amorphous HfO₂ surface with OH at an areal density of 6.7 nm⁻², C atom (in C7H11HfN; bonded to 3 H and N; one of 2 alike) of the adsorbed product of the step O-H* + O-Hf(C5H5)(NMe2)2* → (O)2Hf(C5H5)(NMe2)* + HNMe2 (earlier: HfCp(NMe2)3 binds at O-H and loses NMe2 as HNMe2), adsorbed at an areal density of 0.84/nm² by HSE06 ΔSCF on r2SCAN+rVV10 geometries (remark: its lab check passed, but had no case like this; one small patch, and a learned potential made the glass; the product may have lower forms) -> E_B(C 1s) (adsorbate-free surface E_vac = 0, calibrated to one experimental line) 289.82 eV
SiO₂(101) (α-cristobalite, single SiOH: 4.9 nm⁻²), C atom (in C5H12CuNO; bonded to 3 H and C) of the adsorbed product of the step O-H* + Cu(dmap)2 → O-Cu(dmap)* + Hdmap (dmap = 1-dimethylamino-2-propoxo), adsorbed at an areal density of 0.61/nm² by HSE06 ΔSCF on r2SCAN+rVV10 geometries (remark: its lab check passed, but had no case like this; the product may have lower forms) -> E_B(C 1s) (adsorbate-free surface E_vac = 0, calibrated to one experimental line) 290.89 eV
hydroxyl-terminated α-Al₂O₃(0001) at a bridging OH coverage of 15.3 nm⁻², C atom (in a molecule with no bond to the surface; bonded to 3 H and C; one of 2 alike) of intact adsorbed SiMe3(NEt2), adsorbed at an areal density of 0.73/nm² by PBEsol ΔSCF on r2SCAN+rVV10 geometries (remark: its lab check passed, but had no case like this) -> E_B(C 1s) (adsorbate-free surface E_vac = 0, calibrated to one experimental line) 289.60 eV